DFT results

PBEsol run on Ni₂FePt in P4/mmm finished: net magnetic moment = 1.18 μB/atom
r²SCAN run on ordered VTa₀.₅Nb₀.₅O₄ in C222 finished: net magnetic moment = 0.33 μB/atom
PBEsol run on RhCo in P6̄m2, (112̄0) surface, 7.9 Å film finished: net magnetic moment = 1.28 μB/atom
LAK run on NiWO₄ (nickel tungstate) in P2/c, (001) surface, 7.4 Å film finished: net magnetic moment = 0.33 μB/atom
PBE run on Ni in Fm-3m finished: net magnetic moment = 0.64 μB/atom; vs expt.: saturation moment per atom = 0.6 μB (bulk value)
r²SCAN run on CrB₂ (chromium diboride), slab model of the (112̄0) surface, about 7 Å thick, with W for the outermost Cr finished: net magnetic moment = 0.36 μB/atom
r²SCAN run on WCo in P6̄m2 finished: net magnetic moment = 0.45 μB/atom
PBEsol run on TaN (tantalum nitride), slab model of the (112̄0) surface, about 9 Å thick, with V for the outermost Ta finished: net magnetic moment = 0.25 μB/atom
HSE06 run on Cs₂CrFeCl₆ in C2/m finished: net magnetic moment = 0.80 μB/atom
PBEsol run on CoPd, slab model of the (100) surface, about 8 Å thick ({110} on the underlying cubic axes), with Cu for the outermost Pd finished: net magnetic moment = 1.02 μB/atom
r²SCAN+D3(BJ) run on 1T-VTe2 in P-3m1, sheet, 1 layer finished: net magnetic moment = 0.45 μB/atom
PBE run on TiCrN₂ in P4/mmm finished: net magnetic moment = 0.62 μB/atom